Simulation summary

We ran r²SCAN on a substitutional La impurity at the Si site in β-Si₃N₄ (charge state -1, La relaxed off-center, resembling an interstitial–vacancy pair) and found that its d(La–N) for the nearest N atom among the neighbours of La and of its original site is 2.28 Å, its radial force constant for the shortest La–N contact (counting N atoms neighbouring La or its unrelaxed site) is 7.9 eV/Å², its d(La–N) for the 2nd–3rd closest N neighboring La or its starting site is 2.39 Å, its La–N stretching force constant for the 2nd to 3rd nearest N atoms among the neighbors of La and of its initial site is 4.7 eV/Å², its lanthanum–nitrogen separation for the 4th closest N in the combined coordination environment of La and its unrelaxed site is 2.51 Å and its longitudinal spring constant between lanthanum and its 4th nearest nitrogen atom among the neighbors of its relaxed and initial positions is 3.3 eV/Å².